{"formula": "Pb2Zn2SSe3", "sg": "R3m", "xc": "MACE-MPA-0 (machine-learned potential)", "remark": "without LO-TO splitting", "highest optical phonon frequency at Γ [cm^-1]": 209}
{"formula": "BaH6Ir", "sg": "R-3m, #166", "xc": "hybrid DFT (HSE06)", "remark": "without LO-TO splitting", "highest optical phonon frequency at Γ [cm^-1]": 2159}
{"formula": "GaAlO3", "sg": "P21/m", "xc": "hybrid DFT (HSE06)", "remark": "without LO-TO splitting", "highest optical phonon frequency at Γ [cm^-1]": 839}
{"formula": "Li5PS", "sg": "P4/mmm, #123", "xc": "rev-vdW-DF2", "remark": "without LO-TO splitting", "highest optical phonon frequency at Γ [cm^-1]": 479}
{"formula": "GeLa2Ru", "sg": "Amm2, #38", "xc": "HISS", "remark": "without LO-TO splitting", "highest optical phonon frequency at Γ [cm^-1]": 197}
{"formula": "WC-type molybdenum mononitride", "xc": "DFT (r2SCAN)", "remark": "without LO-TO splitting", "highest optical phonon frequency at Γ [cm^-1]": 504}
{"formula": "Ga2La3", "sg": "I4/mmm, #139", "case": "+1.5% (001) biaxial strain", "xc": "DFT (r2SCAN)", "remark": "without LO-TO splitting", "highest optical phonon frequency at Γ [cm^-1]": 122}
{"formula": "P2Se", "sg": "P2_1/m, #11", "xc": "PET-OMat-S+D3(BJ) (machine-learned potential)", "remark": "without LO-TO splitting", "highest optical phonon frequency at Γ [cm^-1]": 459}
{"formula": "TaSe2 (tantalum diselenide)", "sg": "P-6m2, #187", "xc": "rVV10", "remark": "without LO-TO splitting", "highest optical phonon frequency at Γ [cm^-1]": 251}
{"formula": "CdHg3Se3Te", "sg": "Cm, #8", "xc": "DFT (PBEsol)", "remark": "without LO-TO splitting", "highest optical phonon frequency at Γ [cm^-1]": 181}
{"formula": "Pb2SnTe4Zn", "sg": "P4mm, #99", "xc": "PET-OMat-S (machine-learned potential)", "remark": "without LO-TO splitting", "highest optical phonon frequency at Γ [cm^-1]": 133}
{"formula": "Ir4NbPt", "sg": "F-43m, #216", "xc": "PET-OMat-S (machine-learned potential)", "remark": "without LO-TO splitting", "highest optical phonon frequency at Γ [cm^-1]": 296}